Calculated properties

| compound | symmetry | system | theory | remark | surface energy [J/m2] |
|---|---|---|---|---|---|
| BaHfSe3(001) surface | Cmcm, orthorhombic | 13.0 Å thick film | LDA | doubtful: it includes the strain energy of another functional's geometry | 0.50 |